First-principles data

Within DFT-PBEsol, AlInP2 (space group P-4m2, No. 115) ((001) in-plane biaxial strain of +2%, no out-of-plane cell relaxation) (remark: without LO-TO splitting) is found to have a top optical phonon of 402 cm-1.

Within optB88-vdW, Cu2Co (space group Fm-3m, No. 225) is found to have a net moment of 0.50 μB/atom.

Within GFN1-xTB (tight binding), Si7Ge3Sn4 (space group Imm2) (+0.5% uniaxial strain along [010]) is found to have an energy relative to the unstrained cell of 0.155 meV/atom and a uniaxial stress, positive in tension of 0.361 GPa.

Within DFT-PBE, BiCrSrBaS6 (space group F-43m, No. 216) is found to have a volume of 25.1 Å³/atom.

AlMnLa2O6 (space group P4/mmm, No. 123) (at a pressure of 5 GPa) was studied in DFT-PBE, where its lattice constant a equals 3.832 Å, its lattice constant c equals 7.605 Å, its density equals 6.777 g/cm³, its mean distance to the nearest neighbour equals 2.055 Å and its mean distance from the Mn site to its 6 nearest neighbours equals 1.925 Å.

SiC4 (space group R3m, No. 160) (under biaxial strain of +1% in the (0001) plane) was studied in GFN1-xTB (tight binding), where its energy relative to the unstrained cell equals 3.399 meV/atom and its mean in-plane stress, positive in tension equals 7.025 GPa.

cubic perovskite cesium calcium fluoride was studied in PET-MAD-S 1.6 (machine-learned potential), where its energy of formation equals -3.77 eV/atom.

Chevrel-phase Mo6LiSe8 (space group R-3, No. 148) (+3% uniaxial strain parallel to [1-100]) was studied in DFT-PBE, where its density of states within about 0.4 eV of the Fermi level equals 0.537 states/eV per atom.

LiScCu2O4 (space group P4/mmm) was studied in DFT-PBE, where its density equals 4.789 g/cm³, its mean distance to the nearest neighbour equals 2.027 Å, its lattice constant a equals 3.770 Å, its lattice constant c equals 5.926 Å and its mean distance from the Cu site to its 4 nearest neighbours equals 1.903 Å.

Within rVV10, h-BN (space group P63/mmc) is found to have an energy of formation of -1.33 eV/atom. When it is measured, the formation enthalpy is -254.4 kJ/mol (hexagonal, 298 K).

h-Al2Ti (under +5.4% shear between [010] and [100]) was studied in SCAN, where its density of states within about 0.2 eV of the Fermi level equals 0.396 states/eV per atom.

Zr3PbBa2O9 (space group P4/mmm, No. 123) was studied in DFT-PBEsol, where its lattice constant a equals 4.168 Å, its lattice constant c equals 12.50 Å, its density equals 6.878 g/cm³, its mean distance to the nearest neighbour equals 2.252 Å, its shortest distance from Zr to its first shell of neighbours equals 2.060 Å and its longest distance from Zr to its first shell of neighbours equals 2.097 Å.